First-principles data

CuBa$_{2}$O$_{2}$Cl [R-3m, rhombohedral], biaxial ε$_{∥}$ = +2%, (0001) plane by PBEsol -> unit-cell parameter a 4.317 Å, unit-cell edge length c 27.55 Å, density 4.544 g/cm^3, average nearest-neighbour interatomic distance 2.302 Å, shortest Cl nearest-neighbour distance 3.297 Å, first-shell Cl bond distance (max.) 3.297 Å; vs measured: unstrained CuBa2O2Cl (R-3m): a = 4.264, c = 28.57 Å (X-ray diffraction)
ordered Mg$_{0.5}$Zn$_{0.5}$O [Pm, monoclinic], biaxial ε$_{∥}$ = -2.25%, (001) plane by PBE -> unit-cell parameter a 5.115 Å, b lattice parameter 3.228 Å, unit-cell edge length c 11.63 Å, density 4.208 g/cm^3, average nearest-neighbour interatomic distance 1.978 Å, shortest Mg nearest-neighbour distance 1.964 Å